First-principles data

1. ZrSi$_{2}$ (010) [Cmcm]/CdTe (110) [F$\bar{4}$3m] interface: r2SCAN+rVV10 closest atomic contact across the interface 2.82 Å, dipole potential step across the interface -0.91 eV
2. CaO$_{2}$ (001) [I4/mmm] on top of CdS (110) [F$\bar{4}$3m]: r2SCAN+rVV10 with HSE06 band edges valence band offset of CaO$_{2}$ with respect to CdS -0.27 eV, conduction band offset of CaO$_{2}$ with respect to CdS 2.73 eV
3. GaN/In0.0625Al0.9375N on GaN(0001): HSE06 with spin–orbit coupling (remark: this method failed a lab check: barrier for holes) valence band offset of GaN with respect to In$_{0.0625}$Al$_{0.9375}$N 0.517 eV
4. Ir(001) on Mo2N(101) (anti-anatase structure): r2SCAN+rVV10 (remark: the interface didn't stay intact; this method failed its lab check) work of separation 4.68 J/m^2, min(W$_{sep}$, 2γ_metal) 4.68 J/m^2, equilibrium contact angle 72 degrees
5. InGaP$_{2}$ (001) [P$\bar{4}$m2] [zincblende (100)] on top of GaAs (100) [F$\bar{4}$3m], lattice match 2: HSE06 (remark: not checked against measurements) valence band offset of InGaP$_{2}$ with respect to GaAs -0.38 eV, conduction band offset of InGaP$_{2}$ with respect to GaAs 0.08 eV [expt.: the interface of Ga0.5In0.5P with GaAs: conduction band offset 0.221 eV (Ga0.5In0.5P's edge is the higher, film, lattice-matched, from well depth fitted to low-temperature absorption spectrum, infrared intersubband absorption); the interface of In0.5Ga0.5P with GaAs: valence band offset 0.24 eV (in size, capacitance profiling)]
6. AlGaAs$_{2}$ (112) [P$\bar{4}$m2] [zincblende (110)]/AgInS$_{2}$ (110) [I$\bar{4}$2d] interface, lattice match 2: r2SCAN+rVV10 work of separation 1.49 J/m^2, minimum atom–atom separation across the interface 2.27 Å, potential energy step across the interfacial dipole layer -0.15 eV
7. Al (110)/1L-MoS$_{2}$ junction: r2SCAN+rVV10 rigid work of separation 0.736 J/m^2, interface distance d 2.415 Å, work function Φ of the contact 4.021 eV, ΔE$_{vac}$ on adding the sheet 0.528 eV
8. MgAg (110) [Pm$\bar{3}$m]/BaTiO$_{3}$ (010) [Amm2] interface: r2SCAN+rVV10 (remark: this method failed a lab check: work of separation) work of separation 1.46 J/m^2